DFT results

1. GeSe2 (germanium diselenide) [Fd-3m], temperature: 300: Boltzmann equation in the hybrid HSE06 (remark: k-mesh untested) HSE06-BTE ⟨κl⟩ at room temperature 2.26 W/(m K), LTC in the most thermally resistive direction at room temperature from the phonon Boltzmann equation at the HSE06 level 2.26 W/(m K), anisotropy factor κ_lat(max)/κ_lat(min) at room temperature from the BTE with the HSE06 hybrid functional 1.00
2. alpha-alumina [R-3c], temperature: 300: Boltzmann equation in the hybrid HSE06 HSE06-BTE ⟨κl⟩ at room temperature 35.68 W/(m K), LTC in the most thermally resistive direction at room temperature from the phonon Boltzmann equation at the HSE06 level 34.49 W/(m K), anisotropy factor κ_lat(max)/κ_lat(min) at room temperature from the BTE with the HSE06 hybrid functional 1.10, average phonon broadening relative to mode frequency at room temperature from the BTE with the HSE06 hybrid functional 0.74 %, fractional contribution of the wave-like channel to κph at room temperature (BTE, HSE06 force constants) 1.74 %; vs observed: thermal conductivity = 30 W/(m K) (sapphire (α), 300 K)
3. Ni3SeO6 [R3], temperature: 300, grain: 20: Boltzmann equation in the hybrid HSE06 (remark: without scattering by spins) HSE06-BTE ⟨κl⟩ at room temperature 12.25 W/(m K), LTC in the most thermally resistive direction at room temperature from the phonon Boltzmann equation at the HSE06 level 11.90 W/(m K), anisotropy factor κ_lat(max)/κ_lat(min) at room temperature from the BTE with the HSE06 hybrid functional 1.04, κl,avg (HSE06, T = 300 K, grain size 20 nm) 4.06 W/(m K)
4. CaAs2O6 [P-31m], temperature: 300: Boltzmann equation in the hybrid HSE06 HSE06-BTE ⟨κl⟩ at room temperature 17.96 W/(m K), LTC in the most thermally resistive direction at room temperature from the phonon Boltzmann equation at the HSE06 level 7.52 W/(m K), anisotropy factor κ_lat(max)/κ_lat(min) at room temperature from the BTE with the HSE06 hybrid functional 3.08, average phonon broadening relative to mode frequency at room temperature from the BTE with the HSE06 hybrid functional 0.81 %, fractional contribution of the wave-like channel to κph at room temperature (BTE, HSE06 force constants) 1.81 %